DFT results

Within DFT (PBE), the (010) facet of CoPdNi2 in C2/m (3.9 Å film) is found to have a work function of 4.50 eV.
Within r2SCAN meta-GGA, the (10-10) surface of VMoN2 in P-3m1 (9.7 Å film) is found to have a work function of 4.32 eV.
The (110) facet of CsCl-type IrGa (8.7 Å film) was studied in DFT (PBE), where its work function equals 5.05 eV.
The (110) facet of CoPt2Cu in Pmmm (6.5 Å film) was studied in DFT (PBEsol), where its work function equals 5.29 eV.
Within r2SCAN meta-GGA, the (11-20) facet of Sn4C3Ge in R3m (5.7 Å film) is found to have a work function of 4.47 eV.
Within DFT (PBEsol), the (110) facet of Ti2MoAl in Fm-3m (6.7 Å film) is found to have a work function of 4.55 eV.
The (110) facet of W4Mo in C2/m (8.5 Å film) was studied in optB88-vdW, where its work function equals 4.62 eV.
Within DFT-LDA, a two-dimensional (2D) nanosheet of WAsBr in P63mc (2 layers) (remark: doubtful) is found to have a work function of 6.03 eV.
The (001) facet of aluminum in Fm-3m (6.0 Å film) was studied in DFT (PBEsol), where its work function equals 4.40 eV. As measured, it has a work function of 4.41 eV (fcc, (001) face).
Within DFT (PBE), a slab cut parallel to the (110) plane of tin (about 10 Å thick, with In for the outermost Sn) is found to have a work function of 3.83 eV.
Within DFT-LDA, the (11-20) surface of Ti2CN in R-3m (8.9 Å film) is found to have a work function of 3.97 eV.
Within DFT (PBE), the (110) facet of bcc indium (13.2 Å film) is found to have a work function of 3.79 eV. When In (tetragonal, I4/mmm) is measured, the work function is 4.12 eV.